Calculated properties

| crystal | symmetry | case | method | remark | formation energy [eV per atom] | experimental value |
|---|---|---|---|---|---|---|
| PtSnS₄ | C2/m, no. 12 | nanosheet, 1L nanosheet | PET-MAD-S 1.6+D3(BJ) (machine-learned potential) | - | -0.48 | - |
| MoPt2-type Ni₂V | - | - | DFT-PBEsol | - | -0.26 | - |
| FeCo5 | Cm | - | SevenNet-0 (machine-learned potential) | - | 0.00 | - |
| chalcopyrite CuGaSe2 | I-42d | - | DFT (LDA) | doubtful: it includes the strain energy of another functional's geometry | -0.41 | formation enthalpy = -316.6 kJ/mol |